Computed values

Ag3TaSe2S2 (C2, monoclinic); r²SCAN+rVV10; density: 6.41 g/cm³; energy above competing phases: 74 meV/atom; cohesive energy: 4.10 eV/atom